DFT results

- MgSiN2 in R3m: DFT-PBE lowest optical phonon at the zone centre (negative if imaginary) 202.5 cm⁻¹
- Br6Cu2Re, 2D slab: DFT-PBE lattice constant a 6.769 Å, mean distance to the nearest neighbour 2.395 Å, height between the outermost atoms 3.008 Å
- HgZnSe2 in P3m1: Stillinger-Weber (force field) volume 25.3 Å³ per atom
- 2H-tungsten(IV) selenide, +1.6% biaxial strain parallel to (0001), zero out-of-plane strain: GFN1-xTB (tight binding) calculated band gap 1.39 eV [observed: unstrained WSe2 (layer-type, P63/mmc): band gap 1.2 eV]
- HfMoN2 in No. 187: DFT (r2SCAN) volume 10.9 Å³ per atom
- PdSi in P213, on the lattice of CoSi: DFT-PBEsol density of states within about 0.2 eV of the Fermi level 0.304 states/eV per atom
- NbCo2 in Fd-3m, +1% biaxial strain in the (111) plane, other dimensions held: DFT-PBEsol mean distance to the nearest neighbour 2.488 Å, shortest distance from Co to its first shell of neighbours 2.354 Å, longest distance from Co to its first shell of neighbours 2.370 Å
- GeSb2Se4, 2D slab, uniaxial strain of +2% in the sheet plane, transverse to the shortest primitive vector, no Poisson relaxation: DFT-PBE (remark: doubtful) work function 4.91 eV